orthorhombic Na$_{3}$POS$_{3}$ (Cmc2$_{1}$, No. 36), neutral interstitial phosphorus (P$_{\mathrm{i}}$), supercell of 32 atoms | revPBE0 | calculated largest spacing between adjacent energy levels near the Fermi level 2.654 eV | calculated electronic gap between occupied and empty levels 2.654 eV | total spin moment per cell 1 μ_B | largest atomic spin magnetic moment 0.253 μ_B
triclinic Zn$_{2}$Hg$_{3}$Cd$_{2}$Te$_{7}$ (P1, No. 1), substitutional gallium impurity at the mercury site (Ga$_{\mathrm{Hg}}$) (site 3 of 3), 1/6 substitution | BEEF-vdW (remark: doubtful: it includes the strain energy of another functional's geometry) | substitution energy E$_{sub}$ -0.2 eV
InGa3Al2N6 (P31m) | HSE06 | calculated largest spacing between adjacent energy levels near the Fermi level 3.393 eV | calculated electronic gap between occupied and empty levels 3.393 eV
trigonal Ni$_{3}$Co$_{4}$Ir (P3m1, No. 156), (11-20) surface plane, d$_{slab}$ = 5.1 Å | r2SCAN | workfunction 4.6 eV
tetragonal Ni$_{7}$TaAs$_{2}$ (I4/mmm, No. 139), neutral antisite tantalum on the nickel sublattice (Ta$_{\mathrm{Ni}}$) (12-fold site), vs. pure elements, 50 atoms/cell | vdW-DF2 (remark: doubtful: it includes the strain energy of another functional's geometry) | formation enthalpy 2.0 eV
tetragonal GaCd$_{2}$AgTe$_{4}$ (I-42m, No. 121), substitutional tin impurity at the gallium site (Sn$_{\mathrm{Ga}}$), 1/4 substitution | r2SCAN+D3(BJ) | substitution energy E$_{sub}$ 1.2 eV
monoclinic PtHfSe$_{2}$Te$_{2}$ (Cm, No. 8), two-dimensional crystal, 1-layer | LDA (remark: doubtful: it includes the strain energy of another functional's geometry) | ΔE$_{f}$ -0.6 eV per atom
Na5PuO6 (C2/m, no. 12), neutral Na vacancy (VNa) (site 2 of 3), 36 atoms/cell | LDA+U | total spin moment per cell 4 μ_B | largest atomic spin magnetic moment 1.323 μ_B
rhombohedral Ga$_{2}$NAs (R3m, No. 160), (11-20) surface plane, d$_{slab}$ = 5.4 Å | LDA (remark: doubtful: it includes the strain energy of another functional's geometry) | surface formation energy 0.7 J/m^2
tetragonal Au$_{3}$MnTi$_{4}$ (P4/mmm, No. 123) | PBEsol | ΔE$_{f}$ -0.4 eV per atom
rhombohedral VHf$_{4}$C$_{5}$ (R-3m, No. 166), neutral antisite vanadium on the hafnium sublattice (site 2 of 2), vs. pure elements, 30 atoms/cell | MACE-MPA-0 (machine-learned potential) | formation enthalpy 1.7 eV
rhombohedral Al$_{3}$Ag$_{4}$ (R3, No. 146), neutral antisite aluminum on the silver sublattice (Al$_{\mathrm{Ag}}$) (site 1 of 2), 28-atom cell, Ag-rich growth conditions | r2SCAN+rVV10 (remark: doubtful: it includes the strain energy of another functional's geometry) | formation enthalpy 0.3 eV